Simulation summary

## In dangling bond (backed by two P and one O) with Si in place of the In near the interface of Al2O3 on In-terminated InP(001), 0.3 Å inside InP from interface 2, where its bottom cation-terminated (001) surface meets Al2O3
r²SCAN results
remark: one site in one model; shallow levels aren't counted; the defect moves or rebonds away from this site
thermodynamically stable charge state for EF at the InP valence band maximum: 2 e
most stable defect charge when the Fermi energy is at the bottom of the InP conduction band: 1 e